DFT results

[r2SCAN] low-density non-crystalline InGaZnO4 (mass density 4.75 g/cm³), Ga atom (bonded to 4 O at 1.83 to 1.87 Å) (the lower in coupling of 2 such), sample 5, generated by quenching, no defect introduced (remark: such values missed their lab check; a learned potential made the glass): nuclear quadrupole coupling constant C_Q of ⁷¹Ga = -10.0 MHz, electric-field-gradient (EFG) asymmetry η = 0.49